crystal; symmetry; case; functional; result; experiment
Si4ONH13; P1; -; r²SCAN+D4; magnetic moment 0.00 μB per atom; -
Np2Se5; P42/nmc; -; r²SCAN+rVV10; formation energy -1.43 eV per atom; -
Tl4OBr2; I4/mmm; -; r²SCAN+rVV10; formation energy -0.67 eV per atom; -
KF; F-43m; -; HSE; calculated least direct gap 7.25 eV; KF (rock-salt, Fm-3m): band gap = 11.0 eV (approximate)
Fe3AgSe5; C2221; -; HSE; calculated band gap 0.92 eV; -
V2Be3Si; Cmcm; -; PET-OMAD, Reuss's bound at 300 K (on a structure that the potential relaxed and DFT didn't); Reuss bulk modulus at 300 K by a learned potential 156 GPa; -
Ba2TiO4 (dibarium titanate); P21/m; -; GGA-PBE; formation energy -2.97 eV per atom; Ba2TiO4 (monoclinic, P21/c): formation enthalpy = -2233.4 kJ/mol (298 K)
BPS3; P213; -; r²SCAN; formation energy -0.35 eV per atom; -
W2Ta3Si3B; P63/mcm; -; r²SCAN; calculated band gap 0.00 eV; -
Cs2HgZnCl6; Fm-3m; -; r²SCAN+rVV10; formation energy -1.66 eV per atom; -
ZrCuTlS3; Cmcm; -; r²SCAN+rVV10; formation energy -1.19 eV per atom; -
Li2TiSiO5 (lithium titanosilicate); P-1; -; r²SCAN; volume 10.6 Å³ per atom; -
CoNa4O4F; C2/m; -; r²SCAN; formation energy -1.67 eV per atom; -
BeCl2 (beryllium dichloride); P42/nmc; -; the learned potential PET-MAD, at its own relaxed structure and not DFT's; "volume, as a learned potential alone relaxes it 20.23 Å³ per atom; formation energy, as a learned potential alone relaxes it -1.620 eV per atom; energy above rivals, as a learned potential alone relaxes it 32 meV per atom"; -
CuLuRaSe3; Cmcm; -; HSE; band gap by HSE06 1.84 eV; -
MnB2O4; Ama2; -; r²SCAN+U; "largest atomic moment 4.27 μB; lead of parallel spins over the best other order -6.7 meV per magnetic atom"; -
Rb3Mo7S14F3; P-1; -; r²SCAN; calculated band gap 1.41 eV; -
half-Heusler SnRhTa; -; -; Slack's formula on r²SCAN's elastic constants; lattice thermal conductivity at 300 K by Slack's formula 16.6 W/(m K); -
CsBiO2; C2/c; -; GGA-PBE; magnetic moment 0.00 μB per atom; -
Mg3BN3 (magnesium boronitride); R-3c; -; HSE; calculated band gap 2.46 eV; -
NbI2Br2; Cm; -; r²SCAN+rVV10; calculated band gap 0.69 eV; -
Ba2LiNCl2; R3m; -; r²SCAN; volume 26.0 Å³ per atom; -
YOBr; R-3m; -; rev-vdW-DF2; calculated least direct gap 4.05 eV; -
AuInTe2; I-42d; -; HSE06+D3; "calculated least direct gap 0.21 eV; density 7.44 g/cm³; energy above competing phases 31 meV/atom"; -
MnCuTeI; I212121; -; r²SCAN; calculated band gap 1.58 eV; -
Y4Bi2O9; C2/m; -; r²SCAN; formation energy -2.96 eV per atom; -
GdPt3Ga6; P-6m2; -; r²SCAN; "density 10.98 g/cm³; cohesive energy 4.45 eV/atom; states at Fermi level 0.335 per eV per atom"; -
IrRuAs3S; P-1; -; r²SCAN; "density 8.96 g/cm³; energy above competing phases 37 meV/atom; cohesive energy 4.70 eV/atom"; -
KCoFeSe2; I-4m2; -; r²SCAN; "density 4.95 g/cm³; energy above competing phases 95 meV/atom; cohesive energy 3.71 eV/atom; states at Fermi level 0.36 per eV per atom"; -
LiCaYF6; P3; compare: mixture; BEEF-vdW; "formation energy in BEEF-vdW -3.908 eV per atom; spread of the formation energy over BEEF-vdW's ensemble 0.278 eV per atom; spread of the energy above the mixture of its competing phases 31 meV per atom; share of the ensemble in which it lies below the mixture of its competing phases 3 %"; -
ZrPtS2; P3m1; -; r²SCAN; volume 19.5 Å³ per atom; -
B2 ZnAu; -; -; r²SCAN; "density 13.93 g/cm³; energy above competing phases 14 meV/atom; states at Fermi level 0.23 per eV per atom"; -